We ran DFT-HSE06 on rubidium strontium osmium oxide (Rb2SrOsO6) (Fm-3m, cubic) and found that its calculated bandgap energy is 2.11 eV.
When AlSiTe3 (P-31m) is calculated with optPBE-vdW, the calculated bandgap energy is 1.11 eV.